When a HfH2(101)/Nb2O5(001) stack is calculated with r²SCAN+rVV10 with HSE06 band edges (remark: this method failed a lab check: a barrier's change between two metals on one substrate), the electron barrier is 0.26 eV and the hole barrier is 3.84 eV.
We ran r²SCAN+rVV10 with HSE06 band edges on monolayer GeSe on Pt(100) (remark: the sheet didn't stay whole; this method failed a lab check: a barrier's change between two contacts, against spectra) and found that its electron barrier is 0.822 eV and its hole barrier is 1.048 eV.